First-principles data

Crystal  Space group  Case  observed  Method  Remark  Result
Ag3PdNi  P2/m  -  -  SevenNet-0 (machine-learned potential)  -  volume 15.9 A^3/atom
HfZrSn2As2  P4mm  -  -  r2SCAN  -  ρ0 × λ (∥ c) 22.81 10⁻¹⁶ Ω m²
YSbO4  I4_1/amd  -  -  SOGGA  doubtful: it includes the strain energy of another functional's geometry  ΔHf -2.27 eV per atom
Al4SnSb  P4/mmm  -  -  revTPSS  -  volume 22.6 A^3/atom
Sr2OIBr  Ima2  -0.75% biaxial strain in the (100) plane  -  r²SCANh  -  computed VBM–CBM gap 4.83 eV
β-cristobalite SiO2  I-42d  (001)-plane biaxial strain: +0.8%  unstrained SiO2 (α-quartz, P3121): band gap 8.9 eV  BEEF-vdW  -  computed VBM–CBM gap 5.69 eV
zinc-blende BeS  -  (111)-plane biaxial strain: -0.5%  -  PBEsol  without LO-TO splitting  highest optical phonon frequency at Γ 583 cm⁻¹
GaB2P3  P3m1  at 16 GPa  -  vdW-DF3-opt2  -  computed VBM–CBM gap 0.00 eV